Compound & Space group & System & Theory & Remark & Result \\
\hline
Ti2PdSiGe & Pmc21 & - & r2SCAN & - & mean distance from Ge to its 9 nearest neighbours 2.612 Å \\
In2TeSe & P-3m1 & sheet, 1 layer & r²SCAN+D3(BJ) & doubtful & electron affinity 4.03 eV \\
CsRbC2O2 & Cmcm & - & LDA & doubtful: it includes the strain energy of another functional's geometry & energy of mixing from CsCO and RbCO in the I4/mmm structure 8.161 meV/atom \\
HfZr4Se10 & C2/m & nanosheet, layer count 2 & HSE06+D3 & - & ionization energy 6.13 eV \\